crystal; space group; system; experiment; theory; remark; transverse elastic wave velocity in the polycrystal [km/s]; elastic-constant Debye temperature T_D [K]
BAlAsSb; P3m1; -; -; PBE; -; 3.393; 404.7
HfGeO4; Cmmm; -; -; PBE+U; -; 3.760; 555.0
Ga₂AsCl; Pmn2₁; -; -; PBEsol; -; 1.604; 180.8
Al₃PAsSb; P3m1; -; -; PBEsol; -; 3.200; 367.4
ordered Sn₀.₅Ge₀.₅; P6₃mc; -; -; PBEsol; -; 2.309; 249.5
ordered AlAs₀.₅Sb₀.₅; P4̄m2; -; -; PBE; -; 2.935; 324.4
Ba₂ScTaO₆; P4/mmm; P4/mmm ordering, 67% unlike pairs; -; MACE-MPA-0+D3(BJ) (machine-learned potential); -; 3.718; 507.2
ordered Sn₀.₂₅Si₀.₇₅O₂; P2/m; -; -; PBE; -; 5.494; 869.4
ordered AlP₀.₅As₀.₅; R3m; -; -; GFN1-xTB (tight binding); -; 3.294; 393.8
fcc Cu; -; -; transverse speed of sound = 2.31 km/s (298 K, isotropic medium value), Debye temperature = 315 K (3-layer polytype, calorimetric, Debye curve fitted where Cm = half of 3R); PBEsol; -; 2.522; 375.1
R8 Si; R-3; -; Si (Fd-3m): transverse speed of sound = 5.34 km/s, Debye temperature = 647 K; Tersoff (force field); -; 3.954; 500.5
inverse spinel Cd₂SnO₄; Imma; -; -; PBE; -; 2.424; 331.4
ordered Si₀.₅Sn₀.₅; F4̄3m; -; -; GFN1-xTB (tight binding); -; 2.338; 258.8
B2 HfCo; Pm-3m; -; -; PBEsol; "not the ground state; doubtful"; 1.906; 259.5